AgIn3Sb2Te2(001) in P-4m2, #115 | the study of adsorption in HSE06 (starting from r2SCAN+rVV10's structures) | E_ads(S) from HSE06: 0.88 eV
orthorhombic Cu3Ge(010) | the study of adsorption in HSE06 (starting from r2SCAN's structures) | E_ads(S) from HSE06: -0.42 eV
barium silver tin sulfide (BaAg2SnS4) in I222, #23, (100) facet | the study of adsorption in HSE06 (starting from r2SCAN+rVV10's structures) | E_ads(S) from HSE06: 0.75 eV
silver cadmium tin sulfide (Ag2CdSnS4) in I-4, #82, (110) facet | the study of adsorption in HSE06 (starting from r2SCAN+rVV10's structures) | E_ads(S) from HSE06: 0.66 eV